## SnPdTe (space group Pbca, orthorhombic)
r²SCAN results
magnetic moment: 0.00 Bohr magnetons per atom

## Cs2NaGaAs2 (space group Ibam)
HSE06+D3 results
magnetic moment: 0.00 Bohr magnetons per atom

## Y7Ge6Se20 (space group P2/m, monoclinic)
r2SCAN+rVV10 results
magnetic moment: 0.00 Bohr magnetons per atom

## tetragonal BaNi2As2 (space group I4/mmm)
r²SCAN results
magnetic moment: 0.00 Bohr magnetons per atom